DFT results

formula  symmetry  case  method  remark  result  experimental value
CaAlSi  I41md  (100) surface, 12.6 Å film  HSE  -  WF 3.69 eV  -
orthorhombic Rh2Ir3Pt3  C222  -  HSE  -  theoretical band gap 0.00 eV  -
tetragonal LaAgOSe  P4/nmm  neutral helium interstitial defect (He_i), supercell of 32 atoms  HSE  -  theoretical width of the largest electronic gap close to E_F 2.300 eV; theoretical E_LUMO − E_HOMO 2.300 eV  -
monoclinic RbHS  P21/m  (010) facet, 10.1 Å thin film  r²SCAN+D3(BJ)  -  specific surface energy 0.28 J/m2  -
Li2ZrF6  P-31m  -  SOGGA  doubtful: it includes the strain energy of another functional's geometry  formation energy per atom -3.39 eV atom⁻¹  -
orthorhombic LaScC  Pmmn  -  r²SCAN  -  cell length a 3.562 angstrom; b lattice parameter 4.623 angstrom; lattice constant c 8.505 angstrom  -
rhombohedral ordered Si0.5Ge0.5  R3  substitutional arsenic on the germanium site (As_Ge) (next to 2 Ge and 2 Si), 1 of 16 replaced  MACE-MPA-0 (machine-learned potential)  -  substitution energy E_sub -0.27 eV  -
orthorhombic ScTiN  Pnma  (010) facet, 9.4 Å thin film  r²SCAN  -  theoretical band gap 0.00 eV  -
hexagonal Li3Sb  P63/mmc  neutral Sb interstitial, under +2.4% of biaxial strain in the (0001) plane, 24-atom cell, Sb-rich  GGA-PBEsol  -  formation enthalpy 0.77 eV  -
HfTi5V2N4  Pm  -  GFN1-xTB (tight binding)  -  incompressibility 186 GPa  -
hcp Ag  P63/mmc  -  AM05  -  DOS near E_F (about ±0.4 eV) 0.288 states/eV per atom  -
Zn2GeTe4  I-42m  -  WC  -  m_e* 0.54 m_e  -
trigonal ZrP2O6F2  P-3m1  2D sheet, 3-layer-thick film  HSE06+D3  -  theoretical direct band gap 6.120 eV  -
monoclinic In3GaSe2S2  Pm  2D sheet, 1L  r²SCAN+D3(BJ)  -  avg. NN distance r_NN 2.493 angstrom; out-of-plane distance between the outermost atoms 5.304 angstrom; cell length a 3.855 angstrom; b lattice parameter 6.705 angstrom  -
monoclinic NbW2Mo8  C2/m  -  PET-OMat-S (machine-learned potential)  without LO-TO splitting  highest phonon wavenumber at q = 0 (without LO–TO splitting) 252 cm-1  -
CoPd2PtSe6  R-3  -  HSE  -  c33 77.05 GPa; c44 17.34 GPa; max. Γ phonon freq. (computed cell) 255.5 cm-1; isotropic Poisson ratio (VRH) 0.345; longitudinal wave speed c_L in a polycrystal 3.550 km s⁻¹; polycrystalline transverse sound velocity 1.727 km s⁻¹  -
monoclinic InGa2Te3  Cm  -  r²SCAN+D3(BJ)  -  average layer spacing d_avg 7.619 angstrom  -
CdHgTe2  P3121  neutral Te vacancy, 36-atom cell, from the pure elements  HSE  doubtful: it includes the strain energy of another functional's geometry  formation enthalpy 1.24 eV  -
monoclinic Ta4V4Ga3Ge  P2/m  -  BEEF-vdW  doubtful: it includes the strain energy of another functional's geometry  ΔE_mix vs. Imma TaVGa and Imma TaVGe -9.817 meV/atom  -
trigonal MgCd2HgTe4  P3m1  (11-20) facet, 9.2 Å thin film  HSE  -  valence band maximum below the vacuum level 5.89 eV  -
Ta2WMoSe8  P3m1  S substituting for Se (site 1 of 8), 1 in 24  rVV10  -  substitution energy E_sub -0.69 eV  -
orthorhombic La2Y2PtCu3  Pmm2  -  MACE-MPA-0 (machine-learned potential)  -  formation energy per atom -0.47 eV atom⁻¹  -
trigonal Co5Ni3Ag2  P3m1  -  HSE  -  DOS near E_F (about ±0.4 eV) 0.268 states/eV per atom; spin polarisation in the vicinity of the Fermi level -17.70 %; highest spin magnetic moment among all atomic sites 2.294 Bohr magnetons  -
wurtz-stannite Ag2CdGeS4  -  substitutional molybdenum on the silver site (Mo_Ag), 1 of 8 replaced  HISS  -  theoretical width of the largest electronic gap close to E_F 1.299 eV; theoretical E_LUMO − E_HOMO 1.299 eV; net spin magnetic moment per cell 1 Bohr magnetons; highest spin magnetic moment among all atomic sites 0.634 Bohr magnetons  undoped Ag2CdGeS4 (orthorhombic, Pna2_1, Pna21): band gap 2.32 eV